DFT results

TiSi2 thermal ALD (TiBr4 → SiH4 → H2) on Si-terminated C54-TiSi2(111) (doses: 10 Pa for 2 s then 100 Pa for 10 s then 100 Pa for 10 s, with 5 s purges) was studied in a mean-field microkinetic model on RPBE//rev-vdW-DF2 (worse than guessing on published processes) (remark: this model missed its lab check; some by-products' volatility is assumed; saturation is unsure, as dense layers rebuild the surface; no growth of TiSi2; that may be false, as this functional puts deposition too far uphill), where its net growth per cycle (GPC) of Si at 100 °C equals 0.00 atoms/nm², its net growth per cycle (GPC) of Ti at 100 °C equals 0.00 atoms/nm², its net growth per cycle (GPC) of Si at 200 °C equals 0.00 atoms/nm², its net growth per cycle (GPC) of Ti at 200 °C equals 0.00 atoms/nm², its net growth per cycle (GPC) of Si at 300 °C equals 0.00 atoms/nm² and its net growth per cycle (GPC) of Ti at 300 °C equals 0.00 atoms/nm².